r2SCAN meta-GGA gives ScFe6In6 [#71] a Fermi-level DOS projected onto Sc 3d orbitals (per eV per Sc atom) of 0.88, a Fermi-level DOS projected onto Fe 3d orbitals (per eV per Fe atom) of 0.79, a Fermi-level DOS projected onto In 5s orbitals (per eV per In atom) of 0.034 and a Fermi-level DOS projected onto In 5p orbitals (per eV per In atom) of 0.24. r2SCAN meta-GGA predicts that LaNiCu2Al4 [R-3m] has a λ at the reflectance dip of 400 nm and a minimum reflectance of the dip of 47 %. r2SCAN meta-GGA predicts that ZrPdAl2 [#63] has a shortest Pd–Al bond length of 2.51 Å and a shortest Zr–Pd bond length of 2.78 Å. r2SCAN meta-GGA gives SrNi2Si2 [#63] a Bader volume averaged over Sr sites of 19.2 Å³, a Bader volume averaged over Ni sites of 15.8 Å³ and a Bader volume averaged over Si sites of 19.6 Å³. r2SCAN+U+rVV10 predicts that AgNiCl4 [P2/m] has a ΔE_hull of 33 meV atom⁻¹ and a ρ of 3.95 g/cm3. r2SCAN meta-GGA predicts that In3GeO6 [#36] has an absorptive part of the interband relative permittivity at 3 eV of 0.16 and an absorptive part of the interband relative permittivity at 5 eV of 1.2. r2SCAN+rVV10 gives In4SnBi4 [#87] an absorptive part of the interband relative permittivity at 3 eV of 12 and an absorptive part of the interband relative permittivity at 5 eV of 2.7. r2SCAN+U gives alpha-Sr2CrO4 [I4/mmm] a Cr 3d PDOS per atom integrated over occupied states of 4.0, a DOS-weighted average of E − E_VBM over occupied Cr 3d states of -3.28 eV, an O 2p PDOS per atom integrated over occupied states of 5.1 and a DOS-weighted average of E − E_VBM over occupied O 2p states of -2.56 eV.